Calculated properties

W2CoPt8 (C2/m) by DFT-r2SCAN -> Vzz at the W nucleus 4.42 ×10²¹ V/m², EFG asymmetry (W) 0.06, Vzz at the Co nucleus 5.32 ×10²¹ V/m², EFG asymmetry (Co) 0.43, magnitude of the Co quadrupole coupling constant 54.1 MHz, highest Co NQR frequency 11.4 MHz
tetragonal La4Mg3Al (#123) by DFT-r2SCAN -> Vzz at the Al nucleus -1.29 ×10²¹ V/m², EFG asymmetry (Al) 0.00, magnitude of the Al quadrupole coupling constant 4.57 MHz, highest Al NQR frequency 1.37 MHz
tetragonal Mg3Ag2Bi (#123) by DFT-r2SCAN -> Vzz at the Bi nucleus -22.2 ×10²¹ V/m², EFG asymmetry (Bi) 0.00, magnitude of the Bi quadrupole coupling constant 227 MHz, highest Bi NQR frequency 37.8 MHz
rhombohedral PbMg(BO3)2 (#148) by DFT-r2SCAN -> Vzz at the Pb nucleus -5.74 ×10²¹ V/m², EFG asymmetry (Pb) 0.00, Vzz at the Mg nucleus -0.56 ×10²¹ V/m², EFG asymmetry (Mg) 0.00, magnitude of the Mg quadrupole coupling constant 2.69 MHz, highest Mg NQR frequency 0.807 MHz